Simulation summary

Compound, Symmetry, System, Method, Remark, Result
monoclinic hafnium oxide, "P2₁/c, No. 14", "hydrogen-aluminum pair (Hᵢ–Al_{Hf}), net spin moment: 1 μB for charge +1, 0 μB for charge 0", HISS, the same atoms are lower as another defect; the host itself traps this carrier about as well; this method missed its lab check, (0/+) thermodynamic transition level above the valence band edge 0.95 eV; (0/+) thermodynamic transition level below the conduction band edge 5.62 eV
β-silicon carbide, -, iodine substitutional on carbon, HSE, -, (2+/3+) thermodynamic transition level above the valence band edge 1.36 eV; (2+/3+) thermodynamic transition level below the conduction band edge 0.86 eV; (+/2+) thermodynamic transition level above the valence band edge 1.73 eV; (+/2+) thermodynamic transition level below the conduction band edge 0.49 eV
α-quartz silica, "P3₂21, No. 154", "osmium substitutional on silicon, spin-polarized, total moment 3 μB at charge state -1 and 2 μB at charge state -2, not the lowest-energy structure but a metastable one at charge state -1", r²SCAN, this method missed its lab check, (2-/-) thermodynamic transition level above the valence band edge 4.82 eV; (2-/-) thermodynamic transition level below the conduction band edge 1.79 eV
α-alumina, -, "phosphorus substitutional on oxygen, net spin moment: 0 μB for charge +5, 1 μB for charge +4", DD-r2SCAN, it has rearranged away from the named sites; an unsure charge correction, (4+/5+) thermodynamic transition level above the valence band edge 3.11 eV; (4+/5+) thermodynamic transition level below the conduction band edge 7.04 eV
alpha-silicon nitride, -, interstitial silver, HSE, a lower state may be missing; less sure for a partly filled d or f shell; a charge may not be stable; the host's gap may be too narrow; this method missed its lab check, (0/+) thermodynamic transition level above the valence band edge 4.89 eV; (0/+) thermodynamic transition level below the conduction band edge 1.25 eV; (-/0) thermodynamic transition level above the valence band edge 4.94 eV; (-/0) thermodynamic transition level below the conduction band edge 1.19 eV
monoclinic zirconia, -, "vacancy-silicon pair (V_{O}–Si_{Zr}), lowest-energy configuration for each charge state", DD-r2SCAN, not checked against measurements, "(-/0) thermodynamic transition level above the valence band edge 4.88 eV; shift per unit pressure of the (0/-1) defect level measured from the valence band edge, ET − EV 8 meV/GPa; pressure coefficient of the depth of the (0/-1) charge transition level below the conduction band edge -6 meV/GPa"
IGZO, "P2/m, No. 10", "sulfur substitutional on oxygen, cation-ordered model, O sublattice site surrounded by 2 Ga + 2 Zn at 1.99 Å on average, spin moment 1 μB at charge +3 and 0 μB at charge +2, higher-energy local minimum at charge +3", HISS, one charge is never the lowest (negative U); an unsure charge correction; this method missed its lab check, (2+/3+) thermodynamic transition level above the valence band edge 0.52 eV; (2+/3+) thermodynamic transition level below the conduction band edge 3.52 eV
h-boron nitride, "P6₃/mmc, No. 194", rhodium substitutional on boron, G0W0 from r2SCAN + r2SCAN+rVV10 relaxation energies, less sure for a partly filled d or f shell; the host's gap may be too narrow; not converged with the cell's size; not checked against measurements, (0/+) thermodynamic transition level above the valence band edge 1.69 eV; (-/0) thermodynamic transition level above the valence band edge 4.02 eV; (2-/-) thermodynamic transition level above the valence band edge 5.17 eV